First-principles data

With r2SCAN-D4//ωB97X-D3(BJ), we obtain for gaseous Rh(NMe2) (name: (dimethylamido)rhodium) (remark: not checked against measurements) a vertical ionization energy of 6.73 eV, a vertical electron affinity of 0.75 eV, an adiabatic electron affinity of 0.77 eV and an anion vertical detachment energy of 0.85 eV.
Calculations on wurtzite GaN co-doped with Zn (12.5% of cation sites) and Si (12.5% of cation sites) (no applied stress, one SQS realization with cell contents Ga36Zn6Si6N48) with HSE06 (remark: the same calculation in r2SCAN+rVV10 missed its lab check) yield an optical permittivity perpendicular to c of 5.03 and an optical permittivity along c of 5.19.
Calculations on m-Hf0.5Zr0.5O2 (space group P21/c) with substitutional Y at 6.25% and Ga at 6.25% of cation sites plus charge-compensating vacancies at 3.12% of O sites (no applied stress, one SQS realization with cell contents Hf14Zr14Y2Ga2O62) with r2SCAN+rVV10 yield a mean Born effective charge of Y of 3.92 e, a mean Born effective charge of Hf of 5.07 e, a mean Born effective charge of Zr of 5.21 e, a mean Born effective charge of Ga of 3.49 e and a mean Born effective charge of O of -2.56 e.
With r2SCAN molecular dynamics, we obtain for a PKA on the O sublattice of MgO (Fm-3m) (27.1 eV transferred to an atom coordinated to 6 Mg, single event, 184 atoms per cell, 0 K, initial momentum along [-0.73 -0.14 -1], 37° off the direction to a bonded atom, O lying 2.9 Å downrange at a lateral offset of 0.6 Å) a kinetic energy of the struck atom (at 28.47 fs) of 1.83 eV, a kinetic energy of the struck atom (at 42.75 fs) of 1.23 eV, a kinetic energy of the struck atom (at 63.63 fs) of 0.32 eV, a kinetic energy of the struck atom (at 93.4 fs) of 0.97 eV and a kinetic energy of the struck atom (at 138.93 fs) of 0.64 eV.